{"formula": "TaNbP2", "sg": "Imm2", "case": "(100) surface, 10.0 Å film", "xc": "PBE", "density of states within about 0.2 eV of the Fermi level [states/eV per atom]": 0.513}
{"formula": "L10 NiPt(110) surface", "case": "5.7-Å-thick slab", "xc": "PBEsol", "density of states within about 0.2 eV of the Fermi level [states/eV per atom]": 1.752, "spin polarisation near the Fermi level [%]": -39.90, "largest spin moment on one atom [μB]": 0.800}
{"formula": "ZrTiN", "sg": "Cmmm", "case": "(100) surface, 13.9 Å film", "xc": "r²SCAN+SOC", "density of states within about 0.2 eV of the Fermi level [states/eV per atom]": 0.552}
{"formula": "MnFeTe2", "sg": "P-3m1", "xc": "RPBE", "remark": "doubtful", "density of states within about 0.2 eV of the Fermi level [states/eV per atom]": 0.442, "spin polarisation near the Fermi level [%]": 47.20}